Calculated properties

Calculations on PdS2 (space group C2/c) (temperature: 600, bands: hse06, doping: 19) with Boltzmann transport with scattering in proportion to the density of states (r2SCAN's bands fitted to HSE06's, with spin-orbit coupling) yield a thermoelectric power for 10¹⁹ electrons/cm³ at 600 K in the DOS scattering model of -269 uV/K and a thermoelectric power for 10¹⁹ holes/cm³ at 600 K in the DOS scattering model of 430 uV/K.

Calculations on Tl2CuCdScTe4 (space group R3m) (temperature: 600, bands: hse06, doping: 19) with Boltzmann transport with scattering in proportion to the density of states (r2SCAN's bands fitted to HSE06's, with spin-orbit coupling) yield a thermoelectric power for 10¹⁹ electrons/cm³ at 600 K in the DOS scattering model of -425 uV/K and a thermoelectric power for 10¹⁹ holes/cm³ at 600 K in the DOS scattering model of 261 uV/K.

Calculations on orthorhombic GeSbSe (space group Pnna) (temperature: 600, bands: hse06, doping: 19) with Boltzmann transport with scattering in proportion to the density of states (r2SCAN's bands fitted to HSE06's, with spin-orbit coupling) yield a thermoelectric power for 10¹⁹ electrons/cm³ at 600 K in the DOS scattering model of -287 uV/K and a thermoelectric power for 10¹⁹ holes/cm³ at 600 K in the DOS scattering model of 352 uV/K.